Simulation summary

With r2SCAN+rVV10, we obtain for PbGe5O12 (P-31m) a magnetic moment of 0.00 μB/atom.